Crystal  Symmetry  Theory  Remark  Formation enthalpy [eV per atom]
In2YRbBr6  #146  DFT-LDA  doubtful: it includes the strain energy of another functional's geometry  -1.6